First-principles data

Q: What does r2SCAN+SOC give for MoPt₂ (110) (Immm) (d_slab = 6.8 Å)?
A: The work function Φ is 5.18 eV.